Simulation summary

When magnesium oxide (MgO) [No. 136] (uniaxial ε_[001] = +2%, ε⊥ = 0) is calculated with DFT (PBE), the mean electron mass is 0.35 electron masses.
When ordered AlP₀.₂₅As₀.₅Sb₀.₂₅ [No. 25] (biaxial ε∥ = +3%, (001) plane) is calculated with DFT (r2SCAN), the mean electron mass is 0.32 electron masses.
We ran GFN1-xTB (tight binding) on GeSi₂N₄ [No. 160] (uniaxial ε_[11̄00] = +2.4%, ε⊥ = 0) and found that its mean electron mass is 0.47 electron masses.
We ran DFT (PBE) on KScBr₄ [No. 65] (+3% [001]/[100] shear strain) (remark: doubtful) and found that its mean electron mass is 1.83 electron masses.
We ran DFT (PBE) on double perovskite MgBa₂TeO₆ (at the lattice parameters of MgPb₂TeO₆) and found that its mean electron mass is 0.35 electron masses.
When a nanosheet of indium(I) chloride (InCl) is calculated with DFT (PBE), the mean electron mass is 0.35 electron masses.
When KBiHf2O6 [Pmm2] (+3% uniaxial strain along [010]) is calculated with DFT (PBE) (remark: doubtful), the mean electron mass is 1.25 electron masses.
When GaBP₂ [No. 160] (biaxial ε∥ = +1.6%, (0001) plane) is calculated with PBEsol+D3(BJ), the mean electron mass is 0.32 electron masses.
When ordered Sr₀.₅Ca₁.₅ZnN₂ [No. 38] (biaxial ε∥ = +1.5%, (001) plane) is calculated with DFT (r2SCAN) (remark: doubtful), the mean electron mass is 1.31 electron masses.
We ran rev-vdW-DF2 on Pb₂BiTaO₆ [No. 25] and found that its mean electron mass is 0.54 electron masses.
We ran DFT (r2SCAN) on PbMg₃S₄ [No. 160] (pressure: 2 GPa) and found that its mean electron mass is 0.80 electron masses.
When a nanosheet of Bi₅SbTe₉ (-1% in-plane biaxial strain) is calculated with PBEsol+D3(BJ), the mean electron mass is 0.10 electron masses.
When Pb₂ZrSnO₆ [No. 38] ((001)-plane biaxial strain: +2%, cell clamped out of plane) is calculated with DFT (PBEsol), the mean electron mass is 0.35 electron masses.
We ran DFT (PBE) on magnesium hafnate (MgHfO₃) [No. 160] (at the lattice parameters of MgTiO₃) and found that its mean electron mass is 0.37 electron masses.
When ordered W₀.₂₅Mo₀.₇₅Te₂ [No. 44] (biaxial ε∥ = -1.2%, (001) plane) is calculated with rev-vdW-DF2, the mean electron mass is 0.46 electron masses.
When ordered Zn₂Ge₀.₅Si₀.₅O₄ [No. 82] (uniaxial strain ε = +2% along [110]) is calculated with DFT (r2SCAN), the mean electron mass is 0.32 electron masses.
When Sn₃S₅Se [No. 156] is calculated with PBE+D3(BJ), the mean electron mass is 0.37 electron masses.
When wittichenite Cu₃BiS₃ is calculated with DFT (PBE) (remark: doubtful), the mean electron mass is 0.65 electron masses.
When YSc3Al2N6 [C2] is calculated with DFT (PBEsol), the mean electron mass is 0.30 electron masses.
We ran DFT (r2SCAN) on ordered Sn₀.₅Ge₀.₅N [No. 46] (biaxial ε∥ = +1%, (001) plane) and found that its mean electron mass is 0.26 electron masses.
When InGa7Se8 [P3m1] (+1.2% shear strain between [1-100] and [0001]) is calculated with PBE+D3(BJ), the mean electron mass is 0.10 electron masses.
When Hg₂ZnTe₃ [No. 5] is calculated with r²SCAN+SOC, the mean electron mass is 0.24 electron masses.
When Na₅LiF₆ [No. 12] (uniaxial strain ε = -1.5% along [100]) is calculated with DFT (PBEsol), the mean electron mass is 0.58 electron masses.
When LaPb2TaO6 [C2/m] is calculated with DFT (PBE), the mean electron mass is 0.36 electron masses.
We ran DFT (PBE) on GaSc₅N₆ [No. 8] and found that its mean electron mass is 0.53 electron masses.
We ran mBJ on MgZnO2 [R-3m] (-1% biaxial strain in the (0001) plane) and found that its mean electron mass is 0.39 electron masses.
When Al₂B₂N₃As [No. 25] is calculated with AM05, the mean electron mass is 0.30 electron masses.
When MgTa2O6 [P42/mnm] (at 8 GPa) is calculated with revPBE, the mean electron mass is 1.28 electron masses.
When LuAl3O6 [R3] (+0.75% biaxial strain in the (11-20) plane) is calculated with PBE+D3, the mean electron mass is 0.36 electron masses.
When a nanosheet of tin monoxide (SnO) (+3% uniaxial strain along the shortest lattice vector, other dimensions fixed) is calculated with DFT (r2SCAN), the mean electron mass is 0.96 electron masses.
When ordered Sn₀.₅Ge₀.₅O [No. 99] is calculated with DFT (LDA), the mean electron mass is 0.24 electron masses.
When CaPbTi2O6 [I4mm] is calculated with PBE+U (remark: doubtful), the mean electron mass is 1.03 electron masses.